Computed values

InAgLa₄ [P4/mmm, No. 123] by DFT (LDA) → average DOS within approximately ±0.2 eV of the Fermi level 1.302 states/eV per atom
(10-10) Cu₄Ti₃Si₂ surface [P-62m, No. 189], 15.7 Å thick film by DFT-HSE06 → average DOS within approximately ±0.2 eV of the Fermi level 0.352 states/eV per atom
(100) Cu₂PtMn surface [I4/mmm, No. 139], 3.7 Å thick film by DFT-r2SCAN (remark: doubtful) → average DOS within approximately ±0.2 eV of the Fermi level 0.349 states/eV per atom, spin polarization near EF 4.50 %
(100) Mo₂WO₆ surface [P4₂/mnm, No. 136], 7.4 Å thick film by DFT-r2SCAN → average DOS within approximately ±0.2 eV of the Fermi level 0.415 states/eV per atom
(100) ScBa₂O₄ surface [I4/mmm, No. 139], 10.3 Å thick film by DFT-PBEsol → average DOS within approximately ±0.2 eV of the Fermi level 1.087 states/eV per atom
(101) Zn₂Cu₄Y surface [I4/mmm, No. 139], 7.8 Å thick film by vdW-DF3-opt1 → average DOS within approximately ±0.2 eV of the Fermi level 0.547 states/eV per atom
SnZr₈, (110) slab, ~14 Å thick ({100} of the parent cubic lattice), outermost Zr replaced by Ti by DFT-PBEsol → average DOS within approximately ±0.2 eV of the Fermi level 1.351 states/eV per atom, spin polarization near EF -8.65 %, highest spin moment of any atom 0.583 μB
Zr₂O, (010) slab, ~8 Å thick, outermost Zr replaced by Sn by DFT-PBEsol → average DOS within approximately ±0.2 eV of the Fermi level 0.496 states/eV per atom
(11-20) AlTi₄SiN₂ surface [P-6m2, No. 187], 5.9 Å thick film by DFT-PBEsol → average DOS within approximately ±0.2 eV of the Fermi level 0.624 states/eV per atom
Sc₇Y₃ [C2/m, No. 12] by DFT (LDA) → average DOS within approximately ±0.2 eV of the Fermi level 1.883 states/eV per atom
(11-20) Sc₂C surface [R-3m, No. 166], 13.2 Å thick film by DFT-HSE06 → average DOS within approximately ±0.2 eV of the Fermi level 0.445 states/eV per atom
Zn₂AgPt₂ [P4/mbm, No. 127] by DFT (LDA) → average DOS within approximately ±0.2 eV of the Fermi level 0.265 states/eV per atom
Co₄FeGe, (100) slab, thickness ≈ 15 Å, indices referred to the ordered cell, Ni substituted for the outermost Co by DFT-HSE06 → average DOS within approximately ±0.2 eV of the Fermi level 0.267 states/eV per atom, spin polarization near EF -17.91 %, highest spin moment of any atom 3.274 μB
(010) AgPdSr₂ surface [P2₁/m, No. 11], 4.6 Å thick film by HISS (remark: doubtful) → average DOS within approximately ±0.2 eV of the Fermi level 0.565 states/eV per atom
(10-10) Cu₂YbLiP₂ surface [P-3m1, No. 164], 10.2 Å thick film by DFT-r2SCAN (remark: doubtful) → average DOS within approximately ±0.2 eV of the Fermi level 0.957 states/eV per atom
(311) Ta surface [Im-3m, No. 229], 6.4 Å thick film by DFT-PBEsol → average DOS within approximately ±0.2 eV of the Fermi level 1.282 states/eV per atom
CrN [I4/m, No. 87] by SOGGA → average DOS within approximately ±0.2 eV of the Fermi level 0.825 states/eV per atom
(11-20) VNb₂TaN₄ surface [P-6m2, No. 187], 5.8 Å thick film by DFT-r2SCAN (remark: doubtful) → average DOS within approximately ±0.2 eV of the Fermi level 0.403 states/eV per atom
HfScN [P3m1, No. 156] by DFT-r2SCAN → average DOS within approximately ±0.2 eV of the Fermi level 0.671 states/eV per atom, ⟨vF⟩ 2.940 10⁵ m/s
(10-10) NiCoGe surface [P-62m, No. 189], 11.4 Å thick film by DFT-r2SCAN → average DOS within approximately ±0.2 eV of the Fermi level 0.574 states/eV per atom, spin polarization near EF -38.59 %, highest spin moment of any atom 1.694 μB
HfAl, (110) film, about 12 Å thick, with Zr for the outermost Hf by rev-vdW-DF2 → average DOS within approximately ±0.2 eV of the Fermi level 0.903 states/eV per atom
(010) SnPd₂BaSb surface [P2₁/m, No. 11], 9.3 Å thick film by BEEF-vdW (remark: doubtful) → average DOS within approximately ±0.2 eV of the Fermi level 0.687 states/eV per atom
AlPdCoSc [F-43m, No. 216] by DFT-PBEsol → average DOS within approximately ±0.2 eV of the Fermi level 0.682 states/eV per atom, ⟨vF⟩ 3.926 10⁵ m/s, spin polarization near EF -5.63 %, highest spin moment of any atom 0.447 μB
(100) AgVZr surface [P4/nmm, No. 129], 10.7 Å thick film by DFT-PBEsol → average DOS within approximately ±0.2 eV of the Fermi level 1.091 states/eV per atom
SnLaMg₂Ge, (100) slab, ~9 Å thick by DFT-HSE06 → average DOS within approximately ±0.2 eV of the Fermi level 0.479 states/eV per atom
(10-11) Ag₃Sc₂Mg₂ surface [R-3m, No. 166], 8.1 Å thick film by HSE12s → average DOS within approximately ±0.2 eV of the Fermi level 0.541 states/eV per atom
(101) Ru₂CsAs₂ surface [I4/mmm, No. 139], 7.7 Å thick film by r²SCAN+D3(BJ)-ATM → average DOS within approximately ±0.2 eV of the Fermi level 0.686 states/eV per atom
Fe₆MgGe₄, (0001) slab, thickness ≈ 13 Å, indices referred to the ordered cell, Pb substituted for the outermost Ge by MS-B86bl → average DOS within approximately ±0.2 eV of the Fermi level 0.762 states/eV per atom, spin polarization near EF -26.18 %, highest spin moment of any atom 2.302 μB
UIrSi3 [I4mm], (100) surface, 4.1 Å film by PBEsol+SOC → average DOS within approximately ±0.2 eV of the Fermi level 1.388 states/eV per atom, highest spin moment of any atom 1.555 μB, largest single-atom μ_orb (magnitude) 2.215 μB
(010) Al₃Cu₂CoZrHf₂ surface [Amm2, No. 38], 22.3 Å thick film by DFT-HSE06 → average DOS within approximately ±0.2 eV of the Fermi level 0.472 states/eV per atom
Cu₅Pd₄ [I4/mmm, No. 139] by WC → average DOS within approximately ±0.2 eV of the Fermi level 0.522 states/eV per atom
Pd2NiGe4 [R-3m] by optPBE-vdW → average DOS within approximately ±0.2 eV of the Fermi level 0.407 states/eV per atom